Crystal & Space group & Method & B0 [GPa] \\
\hline
In2 N4 Sc1 Y1 & R-3m, #166 & DFT-PBEsol & 183 \\
Ge5 Sn4 Zr1 & R3m, #160 & MACE-MPA-0 (machine-learned potential) & 49 \\
S1 Se1 Zr1 & P3m1, #156 & rev-vdW-DF2 & 37 \\
Bi1 Cd4 O4 Y1 & P4/mmm, #123 & DFT (LDA) & 89 \\
As3 Ga2 In2 N1 & R3m, #160 & PET-OMat-S (machine-learned potential) & 62 \\
Hf1 N6 Zr5 & P2/m, #10 & PET-OMat-S (machine-learned potential) & 239 \\
Li2 Ni1 S4 Ti1 & P2/m, #10 & PET-OMat-S (machine-learned potential) & 53 \\
ordered Hf0.25Zr0.5Ti0.25N & Cmme, #67 & PET-MAD-S 1.6 (machine-learned potential) & 220 \\